Calculated properties

r2SCAN meta-GGA gives CsKGe2As2 (#156) an elastic stiffness c13 of 18.88 GPa, an elastic stiffness c33 of 59.79 GPa, an elastic stiffness c44 of 21.98 GPa, a polycrystalline Poisson's ratio ν (Hill average) of 0.238, a longitudinal sound velocity vl (polycrystalline) of 3.781 km s⁻¹ and a S-wave velocity of the polycrystalline material of 2.216 km s⁻¹.